Simulation summary

According to r²SCAN+rVV10, Bi3CsHf3Sn2 (No. 191) has a density of 9.37 g/cc, an energy above the convex hull of competing phases of 114 meV per atom, an energy of cohesion of 4.22 eV atom⁻¹ and an electronic density of states at the Fermi level N(EF) of 0.52 per eV per atom.

At the r²SCAN+rVV10 level, CsNb2Sb2 (P-3m1) shows a density of 6.24 g/cc, an energy above the convex hull of competing phases of 69 meV per atom, an energy of cohesion of 4.39 eV atom⁻¹ and an electronic density of states at the Fermi level N(EF) of 0.38 per eV per atom.

According to PBEsol, CsGa2Ru4Sb2 (No. 123) has a density of 8.19 g/cc, an energy above the convex hull of competing phases of 207 meV per atom and an electronic density of states at the Fermi level N(EF) of 1.07 per eV per atom.

According to r²SCAN+rVV10, Mg15OsBr6Cl26 (C2/m) has a density of 2.97 g/cc, an energy above the convex hull of competing phases of 36 meV per atom and an energy of cohesion of 3.63 eV atom⁻¹.

According to r²SCAN+rVV10, HoOPZn (No. 166) has a density of 7.20 g/cc and an energy above the convex hull of competing phases of -46 meV per atom.

At the r2SCAN level, AcN3Zr2 (No. 186) shows a density of 8.75 g/cc, an energy above the convex hull of competing phases of 120 meV per atom, an energy of cohesion of 6.49 eV atom⁻¹ and an electronic density of states at the Fermi level N(EF) of 0.26 per eV per atom.

When TiO2 (C2/m) is measured, the density is 3.73 g/cm³ (TiO2(B), monoclinic). When TiO2 (phase not stated) is measured, the cohesive energy is 436 kcal/mol (298 K). At the r²SCAN+rVV10 level, TiO2(B) (C2/m) shows a density of 3.74 g/cc and an energy of cohesion of 6.90 eV atom⁻¹.

At the r2SCAN level, YGa2 (P6/mmm) shows a density of 6.07 g/cc, an energy above the convex hull of competing phases of -63 meV per atom, an energy of cohesion of 4.04 eV atom⁻¹ and an electronic density of states at the Fermi level N(EF) of 0.36 per eV per atom.

According to r2SCAN, O5PbSi2 (No. 14) has a density of 4.51 g/cc and an energy of cohesion of 5.88 eV atom⁻¹.

At the r2SCAN level, F7GaZr (No. 62) shows a density of 4.45 g/cc, an energy above the convex hull of competing phases of 22 meV per atom and an energy of cohesion of 5.15 eV atom⁻¹.

At the r²SCAN+rVV10 level, Al4GaS8 (No. 216) shows a density of 3.01 g/cc, an energy above the convex hull of competing phases of 68 meV per atom, an energy of cohesion of 4.34 eV atom⁻¹ and an electronic density of states at the Fermi level N(EF) of 0.60 per eV per atom.

At the r²SCAN+rVV10 level, Hg2I8Mo3 (No. 2) shows a density of 6.35 g/cc, an energy above the convex hull of competing phases of 20 meV per atom and an energy of cohesion of 2.77 eV atom⁻¹.

According to r²SCAN+rVV10, Se3Te (No. 152) has a density of 5.32 g/cc, an energy above the convex hull of competing phases of 3 meV per atom and an energy of cohesion of 2.66 eV atom⁻¹.

At the r2SCAN level, BC6Na (No. 174) shows a density of 1.96 g/cc, an energy above the convex hull of competing phases of 56 meV per atom, an energy of cohesion of 6.69 eV atom⁻¹ and an electronic density of states at the Fermi level N(EF) of 0.00 per eV per atom.

According to r2SCAN, ThGa3 (P63/mmc) has a density of 8.91 g/cc, an energy above the convex hull of competing phases of -2 meV per atom, an energy of cohesion of 4.18 eV atom⁻¹ and an electronic density of states at the Fermi level N(EF) of 0.47 per eV per atom.

At the r2SCAN level, MgGe3O7 (P-1) shows a density of 5.61 g/cc, an energy above the convex hull of competing phases of 66 meV per atom and an energy of cohesion of 5.02 eV atom⁻¹.

According to r2SCAN, B3Fe (No. 12) has a density of 4.94 g/cc, an energy above the convex hull of competing phases of 41 meV per atom, an energy of cohesion of 5.90 eV atom⁻¹ and an electronic density of states at the Fermi level N(EF) of 0.27 per eV per atom.

According to r2SCAN, L12 LaPd3 (No. 221) has a density of 10.26 g/cc, an energy of cohesion of 4.88 eV atom⁻¹ and an electronic density of states at the Fermi level N(EF) of 0.23 per eV per atom.

According to HSE06, Al3O12Pr3V2 (No. 230) has a density of 5.44 g/cc and an energy above the convex hull of competing phases of 11 meV per atom.

According to r2SCAN, GaLa2N2 (No. 11) has a density of 6.77 g/cc, an energy of cohesion of 5.33 eV atom⁻¹ and an electronic density of states at the Fermi level N(EF) of 0.138 per eV per atom.

At the r2SCAN level, Ir2O6Ru (No. 136) shows a density of 10.16 g/cc, an energy above the convex hull of competing phases of -2 meV per atom, an energy of cohesion of 5.22 eV atom⁻¹ and an electronic density of states at the Fermi level N(EF) of 0.36 per eV per atom.

At the r2SCAN level, Al14Fe6Ni7 (No. 148) shows a density of 5.70 g/cc, an energy above the convex hull of competing phases of 36 meV per atom, an energy of cohesion of 4.57 eV atom⁻¹ and an electronic density of states at the Fermi level N(EF) of 0.34 per eV per atom.

At the r²SCAN+rVV10 level, B8F32GdLiMg2 (No. 12) shows a density of 3.04 g/cc, an energy above the convex hull of competing phases of 29 meV per atom and an energy of cohesion of 5.32 eV atom⁻¹.

At the r²SCAN+rVV10 level, BiLi2Rh (No. 216) shows a density of 8.38 g/cc, an energy above the convex hull of competing phases of 74 meV per atom, an energy of cohesion of 3.29 eV atom⁻¹ and an electronic density of states at the Fermi level N(EF) of 0.46 per eV per atom.

According to r2SCAN, Ta4C3N (I4/mmm) has a density of 14.60 g/cc, an energy above the convex hull of competing phases of 70 meV per atom, an energy of cohesion of 8.22 eV atom⁻¹ and an electronic density of states at the Fermi level N(EF) of 0.32 per eV per atom.

At the r2SCAN level, AlCuN4Si2 (No. 82) shows a density of 4.29 g/cc, an energy above the convex hull of competing phases of 86 meV per atom and an energy of cohesion of 5.57 eV atom⁻¹.

At the r2SCAN level, Al2Si2Th (No. 164) shows a density of 5.42 g/cc, an energy above the convex hull of competing phases of 35 meV per atom, an energy of cohesion of 4.84 eV atom⁻¹ and an electronic density of states at the Fermi level N(EF) of 0.47 per eV per atom.

According to r²SCAN+rVV10, CsGa5S6Se3Te3Zn4 (No. 1) has a density of 4.76 g/cc, an energy above the convex hull of competing phases of 13 meV per atom and an energy of cohesion of 3.41 eV atom⁻¹.

At the r2SCAN level, Ba2O6PbTi (No. 225) shows a density of 7.35 g/cc, an energy above the convex hull of competing phases of 5 meV per atom and an energy of cohesion of 5.52 eV atom⁻¹.

According to r²SCAN+U+rVV10, CaF5Ti (No. 15) has a density of 2.93 g/cc and an energy above the convex hull of competing phases of 11 meV per atom.

According to r2SCAN, Ag2RbSe2 (No. 8) has a density of 5.37 g/cc and an energy above the convex hull of competing phases of 72 meV per atom.

At the r2SCAN level, GeSbSc (No. 129) shows a density of 6.18 g/cc, an energy above the convex hull of competing phases of 212 meV per atom, an energy of cohesion of 4.02 eV atom⁻¹ and an electronic density of states at the Fermi level N(EF) of 0.58 per eV per atom.